Simulation summary

Q: What does PBEsol give for the band of the O-H stretch of weakly hydrogen-bonded OH bonded to Ru and Si (one mode per cell) at the reacting site after the step O-H* + Ru(EtCp)(dmpd) → O-Ru(dmpd)* + EtCpH (dmpd = 2,4-dimethylpentadienyl) on α-cristobalite SiO2(101) surface with 4.9 single silanol groups per nm² (supercell cross-section 1.6 nm²) (remark: such values missed their lab check in r2SCAN+rVV10; the product may have lower forms)?
A: The harm. freq. is 3461 cm-1.

Task: estimate the transition-state theory on PBEsol with r2SCAN+rVV10's prefactor result for a lone Pd adatom at a step of Ag(100) whose edge runs along a close-packed row (remark: the same calculation in r2SCAN+rVV10 missed its lab check on barriers).
Answer: rate constant k(25 °C) per path for terrace hops 0.0059 s⁻¹, rate constant k(100 °C) per path for terrace hops 5.3 s⁻¹, rate constant k(250 °C) per path for terrace hops 12000 s⁻¹ and rate constant k(400 °C) per path for terrace hops 910000 s⁻¹

Task: estimate the r2SCAN+rVV10 + transition-state theory with a kT/h prefactor result for an S vacancy near the interface of amorphous Al2O3 on monolayer MoS2 (1.5 Å into the monolayer MoS2 from interface 2, total charge +1, reaction: H in the S vacancy → the vacancy + H on a nearby anion) (remark: one path at one site in one model; not checked against measurements).
Answer: log₁₀ of the forward reaction rate (s⁻¹) including zero-point energy at 125 °C -7.4, log₁₀ of the forward reaction rate (s⁻¹) including zero-point energy at 400 °C 1.1, common logarithm of the zero-point-corrected back-reaction rate in s⁻¹ at 125 °C -21.1 and common logarithm of the zero-point-corrected back-reaction rate in s⁻¹ at 400 °C -7.0

Q: What does r2SCAN+rVV10 give for wurtzite AlN with Y on 33.3% of the cation sites ((0001) film at 0% biaxial strain, one quasi-random Al32Y16N48 cell, lowest unconstrained path found for polarization reversal in 48 formula units)?
A: The V/N_cation at the transition state is 25.46 Å3, the transition-state c/a ratio is 1.570 and the calculated energy gap (at the transition state) is 3.1 eV.

Q: What does r2SCAN+rVV10 give for the reaction Et* → CH2=CH2* + H* (ligand's decomposition on a metal; following C2H6 → Et* + H) on Rh(111) clean surface (periodic surface cell, 0.99 nm²) (remark: r2SCAN+rVV10's magnetism here may be an artefact)?
A: The activation energy barrier (E_a) is 0.38 eV and the barrier for the reverse reaction is 0.67 eV.

Task: estimate the DD-PBE0 on HSE06 geometries result for Cu on Mg's site in MgO (Fm-3m) (charge 0, spin 1/2, about D4h symmetry, nucleus: Cu with 6 O at 2.03 to 2.16 Å, part of the defect and with the most spin) (remark: not checked against measurements).
Answer: ⁶³Cu quadrupole coupling constant C_Q -154 MHz

Task: estimate the r2SCAN with half a core hole result for an O atom (neighbours Ga at 1.83 Å (which has 4 O), Ga at 1.90 Å (4 O), Zn at 1.95 Å (4 O)) in amorphous ternary oxide containing gallium and zinc in a mole ratio of 5 to 1 (undefected host, quenched structure no. 7, broadening width 1 eV, energies corrected to reproduce the experimental peak in ZnO) (remark: not checked against measurements; a learned potential made the glass).
Answer: height of the only peak in the O K-edge absorption cross-section 1.50 Mb

Task: estimate the r2SCAN result for a Be atom occupying an Al lattice site neighboring the Al vacancy (Be_Al–V_Al) in wurtzite AlN (energetically preferred configuration in each charge state) (remark: the spin is unsure; the pair may not be bound; not checked against measurements).
Answer: transition level ε(-1/-2) measured from the VBM 1.83 eV, pressure coefficient of the (-1/-2) charge transition level with respect to the valence band edge 6 meV/GPa and ∂(E_CBM − ε(-1/-2))/∂P 36 meV/GPa

Task: estimate the DD-PBE0 on HSE06 geometries result for an Au atom occupying a Si lattice site (Au_Si) in zincblende SiGe (an ordered alloy, charge 0, spin 1/2, about Cs symmetry, nucleus: Ge with 3 Si at 2.35 to 2.39 Å and 1 Au at 2.43 Å, 4.06 Å from the atom with the most spin) (remark: not the lowest state that a search found; the ground state is unsure; sensitive to the k-mesh; rough, as it's sensitive to the k-mesh; the isotropic part lacks core polarization).
Answer: a_iso(⁷³Ge) -1.44 MHz and ⁷³Ge anisotropic hf coupling A_aniso (A∥ = A_iso + 2A_aniso) -1.23 MHz

Q: What does DD-r2SCAN give for a Tc atom occupying a Ti lattice site (Tc_Ti) in rutile (TiO2) (net magnetization 1 μB (q = +2), 2 μB (q = +1)) (remark: depends on the cell's size; such barriers missed their lab check, and real ones can be far lower)?
A: The Marcus barrier for conduction-band electron capture by the +2 charge state is 0.41 eV.

Q: What does r2SCAN ΔSCF on r2SCAN+rVV10 geometries give for a surface Ga atom (bonded to 4 O, and to Cl of the adsorbate; 0.3 Å below the adsorbate-free surface's top heavy atom) beside reacted HfCl4 (split into Cl3Hf (on Ga and O) and Cl (on Ga)) on bare β-Ga2O3(010) (coverage 0.73 per nm²) (remark: its lab check passed, but had no case like this; the surface is metastable, as it has a lower form; other products may be lower)?
A: The binding energy offset of the gallium 2p3/2 photoemission peak from the substrate's own peak is 0.14 eV, the Ga 2p3/2 initial-state shift vs. the substrate line is 0.18 eV and the Ga 2p3/2 core-level shift from the substrate line (final-state part only) is -0.04 eV.

Task: estimate the HSE06 ΔSCF on r2SCAN+rVV10 geometries result for a Cl atom (bonded to Al) of intact adsorbed AlCl3 on bare monoclinic HfO2(001) (coverage 0.95 per nm²) (remark: its lab check passed, but had no case like this; the surface is metastable, as it has a lower form; at best metastable, as a reacted form is lower).
Answer: BE(Cl 2p3/2) relative to E_vac of the surface prior to adsorption (single-line experimental calibration) 203.52 eV

Q: What does r2SCAN ΔSCF on r2SCAN+rVV10 geometries give for a C atom (bonded to 2 H, N and C; one of 4 alike) of intact adsorbed Hf(NEtMe)4 on bare Pnma-NiSi(010) (shortest cell edge along b) (0.44 nm⁻² coverage) (remark: not checked against measurements; the thin slab distorts; the surface is metastable, as it has a lower form)?
A: The initial-state part of the C 1s shift (relative to C bonded to 2 H, N and C in gaseous Hf(NEtMe)4, after adding the adsorbate-free surface's work function) is 1.73 eV.

Task: estimate the transition-state theory on RPBE//r2SCAN+rVV10 result for the reaction GeH4(g) → GeH3* + H* (dissociative adsorption; GeH3 goes to the N atom and H to the Ga atom) at two top atoms that face each other across a trough (bare Ga and bare N) on clean GaN(10-10) surface (periodic surface cell, 1.32 nm²) (remark: r2SCAN+rVV10 missed its lab check on barriers).
Answer: log₁₀ of the rate of crossing the barrier from the gas, per free site, in s⁻¹, at p = 1 Torr and T = 700 °C 0.1, log₁₀ of the rate of crossing the barrier from the gas, per free site, in s⁻¹, at p = 1 Torr and T = 900 °C 0.6 and log₁₀ of the rate of crossing the barrier from the gas, per free site, in s⁻¹, at p = 1 Torr and T = 1100 °C 1.0

Task: estimate the LAK on r2SCAN geometries result for an O atom (bonded to 2 In and 2 Zn; 3.82 Å from the defect) at interstitial H (charge -1; as a hydroxyl; nearest metals In at 2.7 Å, Zn at 2.7 Å, Ga at 2.8 Å, Zn at 2.8 Å and Zn at 3.3 Å) in amorphous 5:1:6 indium-gallium-zinc oxide (remark: such values missed their lab check; a learned potential made the glass; it may ionize in a larger cell; metals trap two of the electrons, and in HSE06 such forms are almost never as stable as charge +1).
Answer: C_Q(¹⁷O) -2.04 MHz

Q: What does r2SCAN-D4/SMD//B3LYP-D4 give for the oxidation reaction of SiH2(OH)-GeH3 (cluster representation of SiGe) at its Si–Ge bond with the aqueous H2O2/F⁻ system (3 more H2O in the explicit shell, preassociated etchant at 1 mol/L, alternative to the lowest route, oxidation via several elementary steps) (remark: this method missed its lab check; ωB97M-V's barriers for Ge and SiGe are far above those from measured etch rates)?
A: The Gibbs free energy barrier at 25 °C (largest rise from the reactants or any preceding minimum) is 34.8 kJ/mol.

Task: estimate the r2SCAN+rVV10 result for an antiparallel ZnBr2/PtSe2 heterobilayer (CdI2-type ZnBr2 on top) in AbC AcB stacking (site letters run upward, cations lowercase and anions uppercase, layers constrained to equal in-plane lattice constants) (remark: not checked against measurements).
Answer: interlayer distance between facing atomic planes 3.244 angstrom, electrostatic potential of the top vacuum region relative to the bottom one 213.8 mV, wavenumber of the rigid-layer shear mode 13.0 cm-1, interlayer breathing mode frequency in the rigid-layer approximation 25.1 cm-1 and net number of electrons transferred per unit area from the lower layer to the upper layer -5.67 ×10¹² cm⁻²

Task: estimate the PBEsol on HSE06 geometries result for Au on Si's site next to interstitial Cr in diamond cubic Si (Fd-3m) (charge -1, spin 2, about Cs symmetry, nucleus: Si with 4 Si at 2.32 to 2.44 Å and 1 Cr at 2.49 Å, 2.49 Å from the atom with the most spin, mean of 2 alike) (remark: not a gapped ground state in this method; sensitive to the k-mesh; the isotropic part lacks core polarization).
Answer: isotropic hyperfine constant a(²⁹Si) 5.39 MHz and b(²⁹Si) (A∥ = a + 2b) 1.52 MHz

Task: estimate the r2SCAN with semicore states result for an O atom (bonded to 2 In and 1 Ga at 1.82 to 2.21 Å) in amorphous 2:3:1 indium-gallium-zinc oxide (non-defective cell, melt-quench realization 6) (remark: such values missed their lab check; a learned potential made the glass).
Answer: C_Q(¹⁷O) 5.31 MHz

Task: estimate the ωB97M-V/SMD//B3LYP-D4 result for the aqueous cleavage of the Ge-Ge bond of GeH2-Ge on an edge of a ten-atom cage cut from germanium and capped with H, as on a (100) face (a cluster model of germanium) by F⁻ (3 further explicit waters, etchant at 1 mol/L, direct path with no adduct) (remark: this method missed its lab check).
Answer: electronic energy of the pre-reaction complex with respect to the separated reactants -33.4 kJ/mol, electronic energy of the first intermediate relative to the separated reactants (with the bond broken and a new group on the center) 65.9 kJ/mol, ΔE_elec of INT2 (bond broken, new group on the center) vs. separated reactants 65.6 kJ/mol, E_el(TS3, Ge–F breaking and H transfer) − E_el(separated reactants) 98.3 kJ/mol and electronic energy ΔE of the product complex referenced to the free reactants 28.8 kJ/mol

Q: What does r2SCAN+rVV10 give for the reaction Si-N + H2S → Si-SH + H-N of one molecule with one Si-N bond in amorphous SiOCN network in which 11% of the atoms are hydrogen (simulation cell Si40O40N18C10H14) (for one typical Si–N bond of length 1.81 Å, Si bound to 2 O and 2 N, departing N bound to 3 Si, Si–N–Si angles of 106° and 127° to this bond) (remark: the glass is a bond-switching model)?
A: The zero-point vibrational energy correction for the pre-reactive complex with respect to the separated molecule and glass is 0.07 eV, the ZPE of the transition state minus that of the free gas and the empty glass is 0.02 eV and the reaction-energy zero-point correction ΔZPE (free gas and pristine glass as reference) is 0.18 eV.

Task: estimate the rev-vdW-DF2 result for an ordered monolayer of the amine C4H11N (R-NH2 → RNH2*, R = butyl) on adsorbate-free W2N(001) (tetragonal, β-Mo2N prototype) (remark: not checked against measurements; the uncoated surface has a lower, rebuilt form; a small difference, which magnifies errors).
Answer: ΔE_rxn per additional molecule for a coverage change from 3.64 to 5.46 nm⁻² (exothermic if negative) -1.4 eV

Q: What does LAK on r2SCAN geometries give for an In atom (bonded to 5 O at 2.05 to 2.41 Å) in amorphous 3:1:1 indium-gallium-zinc oxide (non-defective cell, melt-quench realization 8) (remark: such values missed their lab check, which had only other elements; a learned potential made the glass)?
A: The ¹¹⁵In NQCC (C_Q) is 128 MHz.

Task: estimate the harmonic transition-state theory on RPBE//rev-vdW-DF2 result for the reaction Cu(iPr-amd)* → Cu(CH3CH(CH2)NC(CH3)NCH(CH3)CH3)* + H* on Al-terminated θ-CuAl2(001) precovered with 2.7 CH3CH(CH2)CH3 per nm² (1.83 nm² cell, iPr-amd: N,N'-diisopropylacetamidinate) (remark: the surface itself rearranges; counts from the reactant's rearranged layer; the search may have missed a lower arrangement of the layer; may be too fast, as any rise to the separated fragments isn't counted).
Answer: log10(s_r) at 300 °C, with s_r the reactive sticking coefficient without blocking by the layer -8.4